Computed values

| Formula | Symmetry | Case | Theory | Remark | Result |
|---|---|---|---|---|---|
| Pt at the (10-12)[1-210] symmetric tilt grain boundary in hcp Ru | - | one solute atom per 0.69 nm² | r2SCAN | only its sign was checked against measurements | change in Griffith work of interfacial separation per solute atom (Rice-Wang, negative if embrittling), solute at the energetically preferred site on either fracture surface -0.62 eV; solute-induced change in work of separation, with the solute at its most stable site on either fracture surface -0.15 J m-2 |
| C diffusion along the Σ5(310)[001] STGB in fcc Rh | - | - | RPBE | the same calculation in r2SCAN missed its lab check | energy of the segregated solute minus that at its most stable site in bulk Rh -0.70 eV |
| BeO (wurtzite) | - | relaxed lattice, no epitaxial constraint | LDA | not checked against measurements | electromechanical coupling coefficient k_t² 0.6 % |
| a-SiO2 with a surface OH coverage of 4.1 per nm² | - | reaction O-H* + Hf(OiPr)4 → O-Hf(OiPr)3* + iPrOH (Hf(OiPr)4 = tetraisopropoxohafnium) at a full inhibitor layer of bis(dimethylamino)dimethylsilane (bound by SiMe2(NMe2)2 + H* → SiC4H12N* + C2H7N; 2.1 per nm²), less one molecule per cell,, 1.45 nm² supercell, gas pressure 10 Pa | transition-state theory on r2SCAN+rVV10 | not checked against measurements; an unconfirmed saddle; crowded by its periodic images; one patch of a glass that a learned potential made; the reference layer relaxed to a lower form; the separated products may be too high; the slab has a lower form; with estimated vibrations | common logarithm of the net per-site reaction rate in s⁻¹ at 150 °C, competition from other reactions ignored 4.1; common logarithm of the net per-site reaction rate in s⁻¹ at 250 °C, competition from other reactions ignored 4.0; common logarithm of the net per-site reaction rate in s⁻¹ at 350 °C, competition from other reactions ignored 3.2 |
| HfO2 | Pca21 | vacancy of Hf next to a vacancy of O, charge -3, spin 1/2, on the O site with 3 Hf at a mean 2.10 Å, about C1 symmetry, nucleus: Hf with 6 O at 2.02 to 2.24 Å, with the most spin | r2SCAN on HSE06 geometries | the electron may be partly the host's own | atomic spin population (Voronoi partitioning) 0.327 electrons |
| Y2Si2O7 in non-crystalline form | - | reaction Si-O + H2O → Si-OH + H-O of one molecule with one Si-O bond, local environment of one typical 1.62 Å bond: 4 O around the attacked Si, 1 Si and 2 Y around the leaving O, whose remaining bonds make 96° and 122° with that bond | rev-vdW-DF2 on r2SCAN+rVV10 geometries | the same calculation in r2SCAN+rVV10 missed its lab check on reaction energies; a learned potential made the glass; other bonds change too; the search is unsure in glasses with a metal; the molecule splits at another bond first; the attacked bond doesn't fully break | reaction energy ΔE referenced to the isolated molecule and the bare glass, negative if favorable 1.15 eV |
| Ga-doped tetragonal (P42/nmc) ZrO2 with Ga on 6.25% of cation sites and compensating vacancies on 1.56% of O sites | - | εxx = εyy = -2% referred to the polar phase's (111) plane, this phase's own lowest-energy orientation, one SQS realization, Zr30Ga2O63 | r2SCAN | not checked against measurements; the tetragonal cell is distorted, and is tetragonal only on average | shortest cell edge in the pseudocubic setting 5.092 Å; intermediate-length cell edge in the pseudocubic setting 5.099 Å; largest pseudocubic lattice parameter 5.251 Å |
| aqueous cleavage of the Si-O bond of Si(CH3)2(CH2OC(O)(C(CH3)(=CH2)))-OCH3 by OH⁻ | - | associative attack at 1 molar etchant, with 3 more water molecules included explicitly | ωB97M-V/C-PCM//B3LYP-D4 | this method missed its lab check | Gibbs energy change ΔG for forming the prereaction complex from the separated reactants at 25 °C 33.0 kJ/mol; first transition-state free energy referenced to the reactants at infinite separation (silicon–oxygen bond formation, 25 °C) 54.5 kJ/mol; Gibbs free energy of the intermediate (adduct) relative to the separated reactants at 25 °C 41.1 kJ/mol; Gibbs energy at 25 °C of the second transition state, where the silicon–oxygen bond breaks, referenced to infinitely separated reactants 48.7 kJ/mol; Gibbs free energy change from the separated reactants to the product complex at 25 °C -1.9 kJ/mol |
| clean (10-10) facet of AlN | - | etch step *AlBr + HBr(g) → *AlBr-Br + H (on 1 N) (HBr splitting its H-Br bond; once the site has reacted with 1 HBr), 0.93 nm² surface cell | rev-vdW-DF2//r2SCAN+rVV10 | not checked against measurements; a barrierless path may exist; the product isn't quite the equation's | reverse barrier from an intermediate 2.40 eV |
| gas-phase dissociation MgCpBr → MgBr + Cp | - | - | CCSD(T)//ωB97X-D3(BJ) | not checked against measurements | bond cleavage energy at 0 K 3.66 eV |
| gas-phase dissociative electron attachment e⁻ + HfCl(OMe)2 → Hf(OMe)2⁻ + Cl | - | - | CCSD(T)//ωB97X-D3(BJ) | not checked against measurements | 0 K thermochemical limit for the reaction 4.84 eV |
| magnesium oxide | - | Ni_i center, ground-state configuration along the migration path | HSE06 | not checked against measurements | lowest eigenvalue of the elastic dipole tensor in charge state 0 (positive for lattice expansion) 13.7 eV; intermediate eigenvalue of the elastic dipole tensor in charge state 0 (positive for lattice expansion) 22.4 eV; elastic dipole tensor, max. principal value (q = 0, > 0 for expansion) 36.6 eV |